{"compound": "triclinic La4AlGa3O12", "space_group": "P-1, no. 2", "method": "AM05", "remark": "doubtful: it includes the strain energy of another functional's geometry", "excess enthalpy over a mechanical mixture of Pnma LaGaO3 and Pnma LaAlO3 [meV/atom]": 5.259}
{"compound": "triclinic La4Al3GaO12", "space_group": "P-1, no. 2", "method": "HISS", "remark": "doubtful: the cell and its end members may not have kept one structure", "excess enthalpy over a mechanical mixture of Pnma LaGaO3 and Pnma LaAlO3 [meV/atom]": 4.277}